r2SCAN meta-GGA predicts that antiperovskite Sr3PbO has a bulk modulus B0 of 47 GPa.

r2SCAN meta-GGA predicts that a Ti4Co3(3-1-21) slab [No. 148] has a γ_surf of 2.31 J/m2.

Boltzmann equation in r²SCAN+U predicts that γ-nickel orthosilicate (remark: without scattering by spins) has a ratio of maximum to minimum directional lattice thermal conductivity at 300 K from the Boltzmann transport equation with r2SCAN+U of 1.00, a κ_lat along the lowest-conductivity axis (T = 300 K, BTE, r²SCAN+U) of 28.49 W m⁻¹ K⁻¹ and an isotropically averaged lattice contribution to the thermal conductivity at 300 K (DFT+U, r2SCAN functional) of 28.49 W m⁻¹ K⁻¹.

r2SCAN meta-GGA gives Ho2MnSi2 [C2/m] a volume of 19.7 Å³ per atom.